Computed values

w-ZnO, (0001) film, +3% biaxial strain, homogeneous polarization switching via the h-BN-like structure | LDA (remark: not checked against measurements) | ferroelectric switching energy barrier: 123.9 meV per formula unit
beta-Si3N4 [P63/m], Mg on Si's site next to O on N's site, charge +1, spin 1, on the N site with 3 Si at a mean 1.74 Å, about C1 symmetry, nucleus: N with 2 Si at 1.74 Å and 1 Mg at 1.97 Å, with the most spin | r2SCAN on HSE06 geometries | CQ(¹⁴N): 4.36 MHz | local spin population from Voronoi analysis: 0.679 electrons
bare Ir(111) surface, surface Ir atom (bonded to 9 Ir, and to C of the adsorbate; 0.2 Å above the adsorbate-free surface's top heavy atom) beside intact adsorbed CoCp(CO)2, areal coverage of 0.98 per square nanometer | r2SCAN on r2SCAN+rVV10 geometries (remark: partly dissociated, with a bond stretched by over 18%; at best metastable, as a reacted form is lower) | Ir Bader charge (ground state): 0.03 e | final-state partial charge on Ir from Bader analysis, including the charge of the core hole: -0.12 e
Si(100)-(2×1), with one NH2 and one H on each dimer, and every NH2 on the same side of the row, reaction N-H* + SiH(NMe2)3 → N-SiH(NMe2)2* + HNMe2 (first ligand exchange), 1.18 nm² cell | HSE06-D3(BJ)//r2SCAN+rVV10 with a ωB97M-V cluster correction (remark: not checked against measurements) | pre-reaction adsorption energy (negative = energetically favorable): -0.66 eV | reaction energy with reactants and products at infinite separation: -0.52 eV | ΔE (separated reactants → adsorbed products, before desorption): -0.85 eV | ΔE_des (gaseous product): 0.33 eV
cleavage of the RhCl(CO)–CO bond in gas-phase RhCl(CO)2 | r2SCAN-D4//ωB97X-D3(BJ) (remark: not checked against measurements; a ground state's spin is unsure) | bond strength (BDE, 0 K): 2.21 eV
magnesium and tantalum co-doped AlN, rocksalt phase, at 33.3% and 16.7% of the cation sites, respectively, fully relaxed, single Al24Mg16Ta8N48 SQS | HSE06 on r2SCAN+rVV10 geometries (remark: the same calculation in r2SCAN+rVV10 missed its lab check) | total energy difference with respect to the wurtzite phase: 14.0 meV per formula unit
atomic Zn adlayer on Ni(111), supercell area of 0.85 nm² | rev-vdW-DF2 (remark: lies above a mixture of thinner and denser layers in rev-vdW-DF2) | work function Φ at 4.7 nm⁻²: 4.66 eV | average QTAIM (Bader) charge per adsorbate at 4.7 nm⁻²: 0.15 e | work function Φ at 7.1 nm⁻²: 4.57 eV | average QTAIM (Bader) charge per adsorbate at 7.1 nm⁻²: 0.14 e | work function Φ at 9.4 nm⁻²: 4.40 eV | average QTAIM (Bader) charge per adsorbate at 9.4 nm⁻²: 0.13 e
isolated Al⁰–Pd⁰ atom pair, state: lowest found, ratio: interaction energy / unscreened nuclear repulsion energy | scalar-relativistic r2SCAN (remark: not checked against measurements) | Coulomb screening factor for atoms 1.1 Å apart: 0.00752 | Coulomb screening factor for atoms 1.2 Å apart: 0.00494 | Coulomb screening factor for atoms 1.3 Å apart: 0.00316 | Coulomb screening factor for atoms 1.4 Å apart: 0.00192 | Coulomb screening factor for atoms 1.5 Å apart: 0.00105 | Coulomb screening factor for atoms 1.6 Å apart: 0.000432
clean TiN(100) vs. a-SiO2 with 4.1 OH/nm², initial uptake of tricarbonyl(1,3-cyclohexadiene)ruthenium after the inhibitor acetic acid (100 Pa; a layer with a one-molecule gap in each cell wherever it stays), precursor supplied at 10 Pa | transition-state theory on optB88-vdW//r2SCAN+rVV10 (no better than guessing on published processes) (remark: r2SCAN+rVV10 missed its lab check on sticking probabilities; first steps on ideal surfaces, not a film's selectivity; one patch of a glass that a learned potential made; the limits are for a further step that takes 1 s or no time; the slab has a lower form; this approach missed its lab check on selectivity; uptake on TiN(100) is rough) | lower-bound log₁₀ uptake-rate ratio, TiN(100)/SiO2, at 150 °C: -1.9 | upper bound on log10(r_TiN(100)/r_SiO2) at 150 °C: 12.3
SiH3Cl adsorbed on α-quartz SiO2(0001) with 9.7 geminal silanols per nm², coverage 0.70 per nm², intact | HSE06-D3//r2SCAN+rVV10 (remark: the same calculation in r2SCAN+rVV10 missed its lab check) | energy of adsorption, negative when adsorption is favorable: -0.31 eV
bare Mo(110) surface, C atom (bonded to H and 2 C, and to 2 Mo of the surface; one of 4 alike) of intact adsorbed Ru(EtCp)2, areal coverage of 0.89 per square nanometer | PBEsol ΔSCF on r2SCAN+rVV10 geometries (remark: its lab check passed, but had no case like this; partly dissociated, with a bond stretched by over 18%) | C 1s core-electron binding energy (CEBE) from EF on a scale anchored to one measured line: 284.45 eV
an isolated pair of neutral P and Sc atoms, lowest electronic state found | scalar-relativistic r2SCAN | energy gap between the two lowest electronic configurations found at 1.6 Å: 0.01 eV | energy gap between the two lowest electronic configurations found at 1.8 Å: 0.52 eV | energy gap between the two lowest electronic configurations found at 2 Å: 0.71 eV
interstitial N2 in low-density a-InGaZnO4 (5.53 g/cm³), EF = E_CBM, with respect to N2(g), site bordering a void, geometry at charge 0: N2 molecule, both N atoms without metal bonds | HSE06 (relaxed in HSE06) (remark: a learned potential made the glass; not checked against measurements; without dispersion; one site in one model) | formation energy in charge state 0: 1.33 eV
sapphire (alumina), complex of an O interstitial and an O interstitial (O_i–O_i), charge +2, spin 1, about C1 symmetry, nucleus: O with 4 Al at 1.87 to 1.99 Å, 2.41 Å from the atom with the most spin | r2SCAN on HSE06 geometries (remark: in a test radical the isotropic part was over 25% off the all-electron value) | isotropic part of the ¹⁷O hyperfine tensor: -7.51 MHz | axial component of the ¹⁷O hyperfine tensor, (A∥ − A_iso)/2: -6.91 MHz
reaction C2H4* → 2 CH2* on N-terminated ε-TaN(10-11) | harmonic transition-state theory on rev-vdW-DF2 (remark: this method missed its lab check on barriers) | log10 kf(200 °C) in s⁻¹: -3.0 | log10 kf(300 °C) in s⁻¹: -0.2 | log10 kf(400 °C) in s⁻¹: 1.8 | log10(k_rev/s⁻¹) at 300 °C, per site at unit coverages: -3.8 | log10 of the reactive sticking probability at 300 °C: 0.0
gaseous MoSCl4, name: tetrachlorosulfidomolybdenum | binary-encounter-Bethe (BEB) theory on Hartree-Fock orbitals with an ωB97M-V threshold (remark: not checked against measurements; Hartree-Fock's electronic state may differ from DFT's) | total ionization cross section at an incident electron energy of 12 eV: 0.471 Å² | total ionization cross section at an incident electron energy of 15 eV: 2.44 Å² | total ionization cross section at an incident electron energy of 20 eV: 7.27 Å² | total ionization cross section at an incident electron energy of 30 eV: 13.5 Å² | total ionization cross section at an incident electron energy of 50 eV: 18.5 Å² | total ionization cross section at an incident electron energy of 70 eV: 19.4 Å²
orthorhombic NbVP [Pnma, no. 62], r²SCAN meta-GGA geometry, axes labelled c, a, b from longest to shortest | HSE06 + Boltzmann transport with a constant relaxation time (remark: the same calculation in r2SCAN missed its lab check on Hall coefficients for a constant mean free path) | ordinary RH at 295 K (H ∥ a, low-field limit, negative if electron-like): -2.98 ×10⁻¹⁰ m³/C | ordinary low-field Hall coefficient RH for B ∥ b at 295 K (negative for electrons): -2.89 ×10⁻¹⁰ m³/C | low-field ordinary Hall coefficient RH at 295 K for B ∥ c: -2.09 ×10⁻¹⁰ m³/C | 295 K ordinary Hall coeff. (low field, avg. over directions, − for electrons, + for holes): -2.65 ×10⁻¹⁰ m³/C
amorphous ternary oxide containing gallium and zinc in a mole ratio of 5 to 1, Ga atom (with a share of the trapped electrons; neighbours O at 1.83, 1.88 and 1.98 Å; nearest metal Ga at 2.44 Å; 1.7 Å from the defect) at an O vacancy holding one H (charge -1; as H on metal; the missing O was bonded to 3 Ga; nearest metals Ga at 1.5 Å, Ga at 1.7 Å, Ga at 1.9 Å, Ga at 3.3 Å and Ga at 3.5 Å) | HSE06 on r2SCAN geometries (remark: such values missed their lab check; a learned potential made the glass; metals trap two of the electrons, and in HSE06 such forms are almost never as stable as charge +1) | ⁷¹Ga quadrupolar coupling constant C_Q: 28.1 MHz | electric-field-gradient (EFG) asymmetry η: 0.59
Rh(acac)(CO)2 adsorbed on Rh(111) precovered with 7.6 O per nm², 1.57 nm² cell, acac: acetylacetonate | rev-vdW-DF2 (remark: the layer rearranges into a higher form than its reference, and a lower one may exist; the search may have missed a lower arrangement of the layer) | net charge of the adsorbed species by Bader analysis: 0.05 e | work-function difference between the surface with and without the adsorbate: -0.84 eV | highest unscaled harmonic adsorbate frequency ω_max: 3070 cm^-1
amorphous ternary oxide containing gallium and zinc in a mole ratio of 2 to 1, O atom (neighbours Ga at 1.90 Å (which has 4 O), Ga at 1.92 Å (4 O), Zn at 2.02 Å (4 O), Zn at 2.23 Å (5 O); 2.69 Å from the defect) at an O vacancy holding one H (charge +1; as H on metal; the missing O was bonded to 2 Ga and 1 Zn; nearest metals Ga at 1.8 Å, Zn at 2.2 Å, Ga at 2.8 Å, Ga at 3.1 Å and Ga at 3.3 Å) | r2SCAN (remark: not checked against measurements; a learned potential made the glass; without the cell's charged background, about 0.2 eV higher per unit of positive charge; with the core hole its sign may differ) | initial-state O 1s core-level shift (CLS) from the mean O binding energy in the defect-free film: 0.99 eV | ΔEB(O 1s, initial state) with respect to the same site in the defect-free cell: 0.57 eV
transition state of the gas-phase ligand exchange Ir(acac)(CO)2 + Al(CH3)2Cl → IrCl(CO)2 + Al(acac)(CH3)2, singlet path, step 2 of 2; acac: acetylacetonate | ωB97X-D3(BJ) | Ir–O distance (bond broken in the reaction): 2.08 Å | MBO of the Ir–O bond that breaks in the reaction: 0.34 | Al–Cl distance (bond broken in the reaction): 2.42 Å | MBO of the Al–Cl bond that breaks in the reaction: 0.52 | r_Ir–Cl (bond formed during the reaction): 2.36 Å | Ir-Cl MBO (bond formed on reaction): 0.54
monoclinic hafnium oxide [P21/c, no. 14], complex of a N interstitial and Hf-site Si (N_i–Si_Hf), ground-state structure at each charge state q | r2SCAN (remark: not checked against measurements) | P_min (q = -1, EF at VBM), lowest principal value of the elastic dipole tensor Pij (P > 0 for expansion): 1.8 eV | intermediate principal value of the elastic dipole tensor (positive = expansive) for charge state -1, Fermi level at the VBM: 12.2 eV | most positive principal value of the elastic dipole tensor for charge state -1, Fermi level pinned at the VBM (positive for an expansive defect): 22.4 eV
OH⁻-induced Si–Si bond breaking in water at a SiF2-Si edge position of the H-passivated Si10 cage mimicking Si(100), extra explicit waters: 3, etchant: 1 M, mechanism: associative | ωB97M-V/C-PCM//B3LYP-D4 (remark: this method missed its lab check; no saddle was found, so a constrained structure stands in for it) | activation free energy ΔG‡ from the isolated reactants to TS1 at 25 °C (H transfer with formation of the Si-O bond): 43.7 kJ mol⁻¹ | ΔG‡ of TS2 (Si–Si scission, 25 °C) measured from the separated reactants: -48.8 kJ mol⁻¹
substitutional nitrogen impurity (N_O) in an amorphous oxide of Ga and Zn in the atomic ratio 1:5, O site, d(Zn–O) = 1.88, 1.90 Å and d(Ga–O) = 1.98 Å in the defect-free cell | DD-PBE0 (remark: a learned potential made the glass; not checked against measurements, and a related check on crystals missed; one site in one model; includes a lasting rearrangement of the glass) | (+1/-1) defect level below the bottom of the conduction band: 1.04 eV | (+1/-1) defect level above the top of the valence band: 2.59 eV
gas-phase reaction B(SH)3 → B(SH)2 + SH | a collision-limit estimate on ωB97M-V//PBE0-D3(BJ) (remark: not checked against measurements) | maximum possible log10 k∞ at 200 °C, k∞ in s⁻¹: -28.7 | maximum possible log10 k∞ at 300 °C, k∞ in s⁻¹: -20.5 | maximum possible log10 k∞ at 400 °C, k∞ in s⁻¹: -14.8
gaseous As(NMe2)3, name: tris(dimethylamino)arsine | r2SCAN-D4//ωB97X-D3(BJ) (remark: not checked against measurements) | IP_vert: 7.04 eV | IE_ad: 6.80 eV
cubic NiGa [Pm-3m, no. 221], glide by [001] on the (110) slip plane | r2SCAN (remark: not checked against measurements) | unstable SFE with both in-plane and out-of-plane relaxation: 402 mJ/m² | position of the unstable stacking fault as a fraction of the slip vector (normal and lateral relaxation): 0.73
the aqueous cleavage of the Si-O bond of Si(OH)3-OSiH3 (a cluster model of SiO2) by HF with HCl, 3 further explicit waters, etchant at 1 mol/L, its parts already together, associative path | ωB97M-V/SMD//B3LYP-D4 (remark: this method missed its lab check) | free energy of the pre-reaction complex with respect to the isolated reactants at 25 °C: 13.3 kJ mol⁻¹ | activation free energy ΔG‡ from the isolated reactants to TS1 at 25 °C (H transfer with formation of the Si-F bond): 57.0 kJ mol⁻¹ | Gibbs energy change from the separated reactants to the first intermediate (adduct) at 25 °C: 37.2 kJ mol⁻¹ | G(TS2) − G(separated reactants) for H transfer at 25 °C: 40.7 kJ mol⁻¹ | Gibbs free energy change from the separated reactants to the second intermediate, an adduct, at 25 °C: 31.5 kJ mol⁻¹ | Gibbs energy ΔG of the post-reactive complex relative to the reactants at infinite separation (25 °C): 5.2 kJ mol⁻¹
gaseous Ga(OMe)⁺, doublet, cation of: methoxogallium | ωB97X-D3(BJ) | Hirshfeld charge on Ga: 0.74 e | Hirshfeld charge on the methoxy ligand: 0.26 e | spin population (Hirshfeld) of the gallium atom: 0.01 | Hirshfeld spin density on the methoxy group: 0.99
non-crystalline In–Ga–Zn oxide with [In]:[Ga]:[Zn] = 3:1:1, O atom (neighbours Zn at 1.91 Å (which has 4 O), In at 2.10 Å (6 O), In at 2.14 Å (5 O); 2.8 Å from the defect) at interstitial H (charge -1; as H on metal; nearest metals Zn at 1.7 Å, In at 1.9 Å, Zn at 2.3 Å, In at 2.7 Å and In at 3.3 Å) | r2SCAN ΔSCF (remark: not checked against measurements; a learned potential made the glass; usually not the lowest form at this charge; includes a lasting rearrangement of the glass; without the cell's charged background, about 0.2 eV higher per unit of positive charge) | O 1s binding energy relative to the average for oxygen in the defect-free film: -0.81 eV
pseudomorphic Ir on Re(0001) | rev-vdW-DF2 (remark: the same calculation in r2SCAN+rVV10 missed its lab check on wetting) | energy per atom to add ML 1, referenced to strain-free bulk metal (negative if wetting): -0.59 eV | ΔE per atom for adding monolayer 2 from unstrained bulk metal: 0.24 eV | ΔE per atom for adding monolayer 3 from unstrained bulk metal: -0.02 eV | areal energy cost of depositing the first monolayer from the bulk metal (negative if favorable): -1.41 J m-2 | −E_ads per atom for the first monolayer, relative to free atoms (positive = bound): 8.29 eV | overlayer-to-subsurface energy difference per atom, E_sub − E_surf, for the first ML capped by one substrate layer: 0.40 eV
interstitial O in amorphous In-Ga-Zn oxide (In:Ga:Zn = 5:1:3), at a site where it rests at charge 0 as a peroxide ion, with O bonded to In at 2.17 Å, In at 2.21 Å, and O bonded to Zn at 2.00 Å, Zn at 2.07 Å, Zn at 2.19 Å | DD-PBE0 (remark: a learned potential made the glass; not checked against measurements, and a related check on crystals missed; a single hole may be bound too weakly; one site in one model) | (0/-1) defect level below the bottom of the conduction band: 1.14 eV | (-1/-2) defect level below the bottom of the conduction band: 1.34 eV | (0/-1) defect level above the top of the valence band: 1.70 eV | (-1/-2) defect level above the top of the valence band: 1.50 eV